ordered In0.75Ga0.25Se [P3m1], +2% biaxial strain in the (0001) plane
functional: PBE+D3(BJ)
energy relative to the unstrained cell: 4.979 meV/atom
mean in-plane stress, positive in tension: 1.480 GPa

SrHfZn2 [P4/mmm], +2% uniaxial strain along [001], other dimensions held
functional: SevenNet-0 (machine-learned potential)
energy relative to the unstrained cell: 1.920 meV/atom
uniaxial stress, positive in tension: 1.317 GPa

Mg3P2 [Pn-3m], -1.5% biaxial strain in the (111) plane
functional: PBE
energy relative to the unstrained cell: 3.957 meV/atom
mean in-plane stress, positive in tension: -1.982 GPa

MgCdCu4Si2Se8 [Pm], +2% biaxial strain in the (001) plane
functional: PBEsol
energy relative to the unstrained cell: 5.823 meV/atom
mean in-plane stress, positive in tension: 2.167 GPa

orthorhombic CuSe2, -1.6% biaxial strain in the (001) plane
functional: PET-MAD-S 1.6 (machine-learned potential)
energy relative to the unstrained cell: 3.890 meV/atom
mean in-plane stress, positive in tension: -2.028 GPa

BaPbS2 [R-3m], -3% uniaxial strain along [11-20]
functional: PET-OMAD-S (machine-learned potential)
energy relative to the unstrained cell: 4.073 meV/atom
uniaxial stress, positive in tension: -1.476 GPa

Al3AsSb2 [Imm2], +2.4% biaxial strain in the (001) plane
functional: PET-OMat-S (machine-learned potential)
energy relative to the unstrained cell: 8.156 meV/atom
mean in-plane stress, positive in tension: 1.887 GPa

MgCu2VO4 [P-6m2], -1.5% biaxial strain in the (0001) plane, other dimensions held
functional: PBE
energy relative to the unstrained cell: 6.426 meV/atom

WMo4 [Fmmm], +1.8% shear strain between [001] and [010]
functional: EAM (force field)
energy relative to the unstrained cell: 2.333 meV/atom
shear stress: 2.637 GPa

KBiHf2O6 [Amm2], +4.5% biaxial strain in the (001) plane, other dimensions held
functional: PBE
remark: doubtful
energy relative to the unstrained cell: 57.29 meV/atom

4H-ZnS, -1.6% biaxial strain in the (0001) plane
functional: Stillinger-Weber (force field)
energy relative to the unstrained cell: 3.970 meV/atom
mean in-plane stress, positive in tension: -2.248 GPa

Li4SrSe2I2 [P4/mmm], -1% uniaxial strain along [110]
functional: PET-OMAD-S (machine-learned potential)
energy relative to the unstrained cell: 0.402 meV/atom
uniaxial stress, positive in tension: -0.449 GPa